Calculated properties

## a free-standing (110) film of 8 cation layers cut from monoclinic (P21/c) HfO2, with 1 NH3 taken up on each face per 38 Å² cell
r2SCAN on r2SCAN+rVV10 geometries results
remark: not checked against measurements; sensitive to the arrangement of H
magnitude of the vacuum-level offset between the two faces: 0.00 eV

## slab model of the monoclinic Hf0.5Zr0.5O2 (-111) surface (P21/c, free-standing, 5 cation layers), alternating Hf and Zr planes, 4 H2O adsorbed per 44 Å² cell on each surface
PBEsol on r2SCAN+rVV10 geometries results
remark: not checked against measurements; some molecules are loosely bound and turn easily; sensitive to the arrangement of H
magnitude of the vacuum-level offset between the two faces: 0.02 eV

## a free-standing (101) film of 5 cation layers cut from tetragonal (P42/nmc) ZrO2, indexed on a 3.6 × 3.6 × 5.2 Å cell, with 2 H2O taken up on each face per 45 Å² cell
r2SCAN+rVV10 results
remark: not checked against measurements; sensitive to the arrangement of H
magnitude of the vacuum-level offset between the two faces: 0.00 eV
ΔIP vs. bare film (bulk VBM reference, mean of both surfaces): -0.61 eV

## free-standing slab model of the anatase (I41/amd) TiO2 (001) surface containing 6 cation layers, 2×2 surface unit cell, area 57 Å², H2O adsorbed on both sides, 6 on each
PBEsol on r2SCAN+rVV10 geometries results
remark: not checked against measurements; some molecules are loosely bound and turn easily; sensitive to the arrangement of H
magnitude of the vacuum-level offset between the two faces: 0.08 eV